Calculated properties

- dissociation of adsorbed CCHCHC into 2 adsorbed CHC on the Al/Ru-terminated RuAl(110) surface: harmonic transition-state theory on rev-vdW-DF2 (remark: this method missed its lab check on barriers) log10 of the forward rate coefficient in s⁻¹ at 200 °C 2.0, log10 of the forward rate coefficient in s⁻¹ at 300 °C 4.0, log10 of the forward rate coefficient in s⁻¹ at 400 °C 5.4, base-10 logarithm of the per-site reverse rate constant in s⁻¹ at 300 °C and unit coverages 6.4
- the reaction cyclo[CH2CH2CHCHCH2CHCHCH]* + O* → cyclo[CH2CHCHCH2CHCHCHCH]* + OH* on Rh(100): harmonic transition-state theory on rev-vdW-DF2 (remark: this method missed its lab check on barriers) lg(kf/s⁻¹) at 200 °C, site-normalised, unit coverages 4.8, lg(kf/s⁻¹) at 300 °C, site-normalised, unit coverages 6.1, lg(kf/s⁻¹) at 400 °C, site-normalised, unit coverages 7.1, base-10 logarithm of the per-site reverse rate constant in s⁻¹ at 300 °C and unit coverages 0.8
- dissociation of adsorbed (CH₃)₂NNH₂ to adsorbed N(CH₃)₂ and NH₂ on the Mo(110) surface with NH preadsorbed at a coverage of 10.7 nm⁻², A = 1.12 nm²: harmonic transition-state theory on optB88-vdW//rev-vdW-DF2 (remark: the same calculation in rev-vdW-DF2 missed its lab check on clean surfaces' barriers; may be too fast, as any rise to the separated fragments isn't counted; further bonds break past the saddle) log10 of the forward rate coefficient in s⁻¹ at 200 °C 5.5, log10 of the forward rate coefficient in s⁻¹ at 300 °C 6.7, log10 of the forward rate coefficient in s⁻¹ at 400 °C 7.5
- CH₃CH₂I* → CH₂CH₂I* + H* on Ru(0001) with 2.9 trimethylenemethane units per nm² preadsorbed, 1.02 nm² cell, tmm: trimethylenemethane: harmonic transition-state theory on r2SCAN+rVV10//rev-vdW-DF2 (remark: the same calculation in rev-vdW-DF2 missed its lab check on clean surfaces' barriers; further bonds break past the saddle) log10 of the forward rate coefficient in s⁻¹ at 200 °C 5.8, log10 of the forward rate coefficient in s⁻¹ at 300 °C 6.8, log10 of the forward rate coefficient in s⁻¹ at 400 °C 7.6, log10(reaction probability per collision from the gas) at 300 °C, site blocking by the layer ignored -6.2
- the reaction HCOOH* → HCO* + OH* on Ir(111) precovered with 1.2 (EtCp) per nm², 1.61 nm² cell: harmonic transition-state theory on r2SCAN+rVV10//rev-vdW-DF2 (remark: the same calculation in rev-vdW-DF2 missed its lab check on clean surfaces' barriers) log10 of the forward rate coefficient in s⁻¹ at 200 °C 9.7, log10 of the forward rate coefficient in s⁻¹ at 300 °C 10.0, log10 of the forward rate coefficient in s⁻¹ at 400 °C 10.2, base-10 logarithm of the per-site reverse rate constant in s⁻¹ at 300 °C and unit coverages 9.4
- the reaction SiHN(CH3)2* → N(CH3)2* + SiH* on Mo/Si-terminated tetragonal MoSi2(110): harmonic transition-state theory on RPBE//rev-vdW-DF2 log10 of the forward rate coefficient in s⁻¹ at 200 °C 6.9, log10 of the forward rate coefficient in s⁻¹ at 300 °C 8.1, log10 of the forward rate coefficient in s⁻¹ at 400 °C 8.9, base-10 logarithm of the per-site reverse rate constant in s⁻¹ at 300 °C and unit coverages 6.2